First-principles data

Crystal & Space group & Theory & Remark & ΔH$_{f}$ [eV per atom] \\
\hline
WVC$_{2}$ & #38 & MS-PBEl & doubtful: it includes the strain energy of another functional's geometry & -0.09 \\